Simulation summary

LiNbRuSn (F-43m) by r²SCAN => ⟨q_Bader⟩(Li) 0.83 e, ⟨q_Bader⟩(Nb) 0.92 e, ⟨q_Bader⟩(Ru) -1.47 e, ⟨q_Bader⟩(Sn) -0.29 e
Cs2PbCuF6 (I4/mmm) by r²SCAN+U => ⟨q_Bader⟩(Cs) 0.91 e, ⟨q_Bader⟩(Pb) 1.58 e, ⟨q_Bader⟩(Cu) 1.43 e, ⟨q_Bader⟩(F) -0.81 e
YRh3Ga2 (P6/mmm) by r²SCAN => ⟨q_Bader⟩(Y) 1.83 e, ⟨q_Bader⟩(Rh) -0.83 e, ⟨q_Bader⟩(Ga) 0.32 e
LiAu3 (Pm-3m) by r²SCAN => ⟨q_Bader⟩(Li) 0.88 e, ⟨q_Bader⟩(Au) -0.29 e
ordered TlI0.25Br0.75 (Cmmm) by r²SCAN+rVV10 => ⟨q_Bader⟩(Tl) 0.65 e, ⟨q_Bader⟩(I) -0.57 e, ⟨q_Bader⟩(Br) -0.67 e
CsAg2I2Cl (Cmcm) by r²SCAN+rVV10 => ⟨q_Bader⟩(Cs) 0.84 e, ⟨q_Bader⟩(Ag) 0.39 e, ⟨q_Bader⟩(I) -0.48 e, ⟨q_Bader⟩(Cl) -0.64 e
ZrIr4Si2 (Pnma) by r²SCAN => ⟨q_Bader⟩(Zr) 1.86 e, ⟨q_Bader⟩(Ir) -1.15 e, ⟨q_Bader⟩(Si) 1.37 e
Cu3S2 (Cm) by r²SCAN => ⟨q_Bader⟩(Cu) 0.53 e, ⟨q_Bader⟩(S) -0.80 e